compound & space group & case & theory & remark & result \\
\hline
α-Zr & - & - & optB88-vdW & - & change in relaxed volume from rev-vdW-DF2's 0.8 % \\
otherwise H-covered 4H-SiC(000-1) with bilayer steps & - & band of the C-H stretch of CH bonded to three Si (one mode per cell) at the reacting site after the step SiH4(g) → SiH3* + H* (at an atom of a step's edge and the lower terrace's nearest (bare Si and bare C); with very narrow terraces), cell covering 2.6 square nanometres & PBEsol & not checked against measurements; the product may have lower forms & infrared intensity (per cell, field normal to the surface) 0.3 km/mol \\
reaction MoO2I2(g) + CH3OH(g) → Mo(s) + HCHO(g) + O2(g) + 2 HI(g) & - & - & r2SCAN+rVV10//rev-vdW-DF2 & this method missed its lab check, putting depositions too far uphill & electronic reaction energy 6.71 eV; reaction free energy with each gas at 1 bar (200 °C) 5.14 eV; reaction free energy with each gas at 1 bar (300 °C) 4.88 eV; reaction free energy with each gas at 1 bar (400 °C) 4.63 eV \\
amorphous As2Se3 & - & reaction As-Se + H2O → As-OH + H-Se of one molecule with one As-Se bond, at one 2.4 Å bond picked as typical, with the attacked As bonded to 3 Se, and the leaving Se to 1 Se and 1 As at an angle of 97° to the bond, at the transition state & r2SCAN+rVV10 & a learned potential made the glass & imaginary wavenumber with the rest of the glass held still 725 cm-1; distance from the attacked As to the leaving Se 3.44 Å; distance from the attacked As to the molecule's O 1.96 Å; distance from the molecule's O to the transferred H 1.23 Å; distance from the leaving Se to the transferred H 1.75 Å \\
the aqueous equilibrium [SiO(OH)3]⁻ + C7H6O3 ⇌ [Si(C7H4O3)(OH)3]⁻ + H2O & - & ligand, in any protonation state: salicylate & LC-ωPBE-D3(BJ)/SMD//B3LYP-D4 with no outer waters & not checked against measurements, and ωB97M-V/SMD's mean absolute error on binding constants is 8.1 log units & log10 of the equilibrium constant at 25 °C 5.6 \\
amorphous Si4O5N2 & - & one CH4 molecule, at one cell's bottleneck, in a ring of 9 Si, 2 N and 7 O atoms, centred 1.94 Å from the nearest atom of the undisturbed glass, closest contact H to N 2.05 Å & r2SCAN on r2SCAN+rVV10 geometries & not checked against measurements; a learned potential made the glass & barrier to permeation (highest point of the easiest path through the glass, relative to the free gas) 3.19 eV; barrier to diffusion (highest point of the easiest path through the glass, relative to the lowest site) 2.79 eV \\
amorphous InGaZnO4 generated with a cooling rate of 270 K/ps & - & In atom (bonded to 5 O; to 6 O without the defect; 2.39 Å from the defect) at an O vacancy (charge 0; the missing O was bonded to 2 In and 2 Zn; nearest metals Zn at 1.5 Å, Zn at 1.9 Å, In at 1.9 Å, In at 2.4 Å and Ga at 3.5 Å) & LAK on r2SCAN geometries & such values missed their lab check, which had only other elements; a learned potential made the glass & quadrupole coupling C_Q of ¹¹⁵In 280 MHz \\
the (32-51) twin boundary in hcp Ru & - & - & LAK + Landauer transport & the same calculation in r2SCAN missed its lab check & specific resistance 0.525 fΩ m²; mean electron reflection probability 44.0 %; Landauer conductance per area 0.8388 ×10¹⁵ S/m² \\
O vacancy in a stack of orthorhombic Hf0.5Zr0.5O2 between W(001) electrodes & - & interface #1, 2.0 Å from the electrode's outermost atomic layer, first shell of 2 Hf and 1 W, 7.5×10¹³/cm² & LAK & one site in one model & number of Bader electrons that the electrode gains from the defect 0.82 \\
otherwise clean Si0.5Ge0.5(001)-2×1, strained to the lattice of Si (−2.0%) & - & reaction GeH2* → GeH* + H* (decomposition of an adsorbed fragment; the group's H moves to a surface Ge atom that is bonded to its site) bridging neighbouring atoms of two dimers in one row (Si and Si), 2.36 nm² cell & r2SCAN+rVV10 & this method missed its lab check on barriers; a state with two lone dangling bonds may have a lower, spin-polarized form; one random arrangement of the alloy; other bonds change too & reverse barrier 1.09 eV \\
attack by HF2⁻(aq) on the SiON model cluster SiF3-OSi(NH2)3 with rupture of the Si–O bond & - & associative attack at 1 molar etchant, with 3 more water molecules included explicitly & r2SCAN-D4/SMD//B3LYP-D4 & this method missed its lab check & Gibbs energy barrier at 25 °C (largest rise from the reactants or any minimum reached first) 55.8 kJ/mol; log10 of the Eyring rate per bond in s⁻¹ (25 °C, 1 mol/L of etchant) 3.0 \\
β-Si3N4(0001) terminated by 6.0 NH2 and 6.0 NH per nm², after substitution of 0.7 NH2 per nm² by Cl & - & simulation cell with a 1.50 nm² cross-section parallel to the surface & r2SCAN+rVV10 & - & shift of the vacuum level from the unmodified surface (against the potential deep in the slab) 0.28 eV \\
clean NiAl(110) surface & - & N atom (bonded to 2 C and Si, and to Al of the surface) of intact adsorbed SiH2(NMe2)2, 1.08 nm⁻² coverage & RPBE ΔSCF on r2SCAN+rVV10 geometries & not checked against measurements & core-level N 1s binding-energy shift (relative to N bonded to 2 C and Si in gaseous SiH2(NMe2)2, after adding the adsorbate-free surface's work function) 0.01 eV \\
(110)-oriented NiSi2 surface & Fm-3m & - & RPBE//rev-vdW-DF2 & not checked against measurements & surface energy 0.93 J/m² \\
amorphous In-Ga-Zn oxide (In:Ga:Zn = 2:3:1) & - & O atom (bonded to 1 In, 1 Ga and 1 Zn at 1.82 to 2.08 Å), defect-free, quenched sample 1 & HSE06 on r2SCAN geometries & such values missed their lab check; a learned potential made the glass & quadrupole coupling C_Q of ¹⁷O 5.18 MHz \\
bare Si(100), with buckled dimers (p(2×2)) & - & Si atom (in C3H9Si; bonded to 3 C, and to Si of the surface) of reacted SiMe3F (split into C3H9Si (on Si) and F (on Si)), coverage 0.85 per nm² & r2SCAN ΔSCF on r2SCAN+rVV10 geometries & its lab check passed, but had no case like this; other products may be lower & core-level Si 2p3/2 binding energy (from the vacuum level of the adsorbate-free surface, calibrated to one measured line) 104.82 eV; core-level Si 2p3/2 binding-energy shift (relative to the substrate's own line) 0.58 eV; initial-state part of the Si 2p3/2 shift (relative to the substrate's own line) -0.49 eV; final-state (screening) part of the Si 2p3/2 shift (relative to the substrate's own line) 1.07 eV \\
Cl⁻ formation from gaseous HfCl4(OH2) by electron-induced ion-pair dissociation, leaving HfCl3(OH2)⁺ & - & - & r2SCAN-D4//ωB97X-D3(BJ) & not checked against measurements & thermochemical threshold energy at 0 K 7.66 eV \\
one Ca atom on free-standing graphene with a four-atom hole (one C and its three neighbours) whose 6 rim atoms each carry one H & - & - & rev-vdW-DF2 on r2SCAN+rVV10 geometries & the same calculation in r2SCAN+rVV10 missed its lab check & binding energy (at its deepest site, against the free atom, positive if bound) 2.25 eV; energy relative to the free atom (at the transition state for passing through) -1.75 eV; energy relative to an adatom on the pristine sheet (at its deepest site) -1.34 eV; energy relative to an adatom on the pristine sheet (at the transition state for passing through) -0.84 eV \\
one Bi atom on free-standing graphene with a Stone-Wales defect & - & - & r2SCAN+rVV10 & this method missed its lab check & binding energy (at its deepest site, against the free atom, positive if bound) 0.15 eV; energy relative to the free atom (at the transition state for passing through) 8.39 eV; energy relative to bulk Bi (at its deepest site) 2.40 eV; energy relative to bulk Bi (at the transition state for passing through) 10.94 eV; energy relative to an adatom on the pristine sheet (at its deepest site) 0.03 eV; energy relative to an adatom on the pristine sheet (at the transition state for passing through) 8.57 eV \\
Ni5Al3 & Cmmm & interstitial Al, with the a axis shorter than b & r²SCAN & this method missed its lab check on diffusion in compounds; its lowest form is Al on Ni's site plus Ni interstitial; a lower path may exist & migration barrier counted from the lowest metastable state on its path (along b) 0.41 eV; saddle-point energy relative to the unreconstructed defect (along b) 1.03 eV; migration barrier (along c) 1.51 eV; activation energy of diffusion, formation plus migration (along c, stoichiometric crystal at 300 °C) 5.59 eV; migration barrier counted from the lowest metastable state on its path (along c) 0.41 eV; saddle-point energy relative to the unreconstructed defect (along c) 1.03 eV \\
gas-phase dissociation GeMe2Et → GeMeEt + CH3 & - & - & PBE0-D3(BJ)//ωB97X-D3(BJ) & not checked against measurements & bond dissociation energy at 0 K 2.13 eV \\
aqueous reaction of HF with Si(NH2)F2–NHSiH3 (a molecular model of silicon nitride) to cleave the Si–N linkage & - & associative attack at 1 molar etchant, with 3 more water molecules included explicitly & DLPNO-CCSD(T)/CBS//B3LYP-D4 plus ωB97M-V/SMD solvation & this method missed its lab check & Gibbs energy of the third intermediate relative to the separated reactants (adduct, 25 °C) -77.7 kJ/mol; Gibbs energy of the fourth transition state relative to the separated reactants (Si-N breaks, 25 °C) -50.0 kJ/mol; Gibbs energy of the product complex relative to the separated reactants (25 °C) -73.7 kJ/mol \\
clean MgO(100) surface & - & Si atom (in C3H9Si; bonded to 3 C, and to O of the surface) of the adsorbed product of the step SiMe3(NMe2) → SiMe3* + NMe2*, 0.71 nm⁻² coverage & PBEsol ΔSCF on r2SCAN+rVV10 geometries & its lab check passed, but had no case like this; the product may have lower forms & core-level Si 2p3/2 binding energy (from the vacuum level of the adsorbate-free surface, calibrated to one measured line) 105.27 eV \\
MoS + S⁻ channel of DEA to gaseous MoS2 & - & - & B2GP-PLYP-D3(BJ)//ωB97X-D3(BJ) & not checked against measurements; spin-contaminated & thermochemical threshold energy at 0 K 3.00 eV \\
Si-for-Al substitution at the metastable Σ5 (310)[001] STGB of θ-CuAl2 & - & one segregated atom for every 0.91 nm² of boundary & PBEsol & not checked against measurements & segregation energy from a substitutional site in bulk CuAl2 (negative if bound) (most stable site) -0.32 eV \\
perovskite SrTiO3 with 4 Ca for Sr in 8 formula units & - & one quasi-random cell, (001) film at +3% biaxial strain, space group Pm, pseudocubic axes a ≤ b, single domain at 0 K and fixed strain & r2SCAN+rVV10 with PBEsol's Born charges and ε∞ & this method missed its lab check; the perovskite cell's tilts and polarity may come from its cation order; for one orientation of the dopants; the cell is polar, so this may be a frozen ferroelectric's response; omits the quantum motion that keeps real SrTiO3 non-polar & lowest principal static permittivity 24.6; middle principal static permittivity 46.9; highest principal static permittivity 58.5 \\
gaseous RhCl2 & - & name: rhodium dichloride & ωB97M-V//ωB97X-D3(BJ) & a ground state's spin is unsure & change in the cation's energy on relaxing from the neutral's geometry -0.07 eV \\
(101) face of alpha-cristobalite SiO2 carrying 4.9 hydroxyls per square nanometre as single silanols & - & Cl atom (bonded to 2 Al) of intact adsorbed Al2Cl6, 0.61 nm⁻² coverage & r2SCAN+rVV10 & partly dissociated, with a bond stretched by over 18%; at best metastable, as a reacted form is lower & shortest bond length Cl-Al 2.25 Å; longest bond length Cl-Al 2.31 Å; height above the adsorbate-free surface's top heavy atom 0.8 Å \\
a-In–Ga–Zn–O with cation ratio In:Ga:Zn = 5:1:6 & - & O atom (bonded to 1 In and 3 Zn; 3.24 Å from the defect) at an O vacancy holding one H (charge +1; as H on metal; the missing O was bonded to 1 In, 1 Ga and 2 Zn; nearest metals Ga at 1.8 Å, Zn at 2.0 Å, In at 2.1 Å, Zn at 2.7 Å and Zn at 3.0 Å) & HSE06 on r2SCAN geometries & such values missed their lab check; a learned potential made the glass & quadrupole coupling C_Q of ¹⁷O 2.79 MHz \\
the gas-phase dissociation FeBr(CO) → FeBr + CO & - & - & PBE0-D3(BJ)//ωB97X-D3(BJ) & not checked against measurements; a ground state's spin is unsure & bond dissociation energy at 0 K 1.74 eV \\
amorphous HfO2 with 6.7 OH per nm² & - & reaction SiPh(OMe)3 → SiPh(OMe)2* + OMe* (SiPh(OMe)3 = trimethoxy(phenyl)silane), 1.19 nm² cell & r2SCAN+rVV10 & this method missed its lab check on barriers; a lower path may exist; a proton moves first, over the path's highest saddle; one patch of a glass that a learned potential made; other bonds change too & transition-state energy (relative to the separated reactants, after a proton's move) -1.64 eV \\
wurtzite AlN & - & N_i–H_i, charge -1, spin 1/2, about Cs symmetry, nucleus: Al with 5 N at 1.93 to 2.00 Å, 1.93 Å from the atom with the most spin & DD-PBE0 on HSE06 geometries & this charge is never the stable one; the isotropic part lacks core polarization & isotropic ²⁷Al hyperfine coupling a -4.84 MHz; axial ²⁷Al hyperfine coupling b (A∥ = a + 2b) 5.47 MHz \\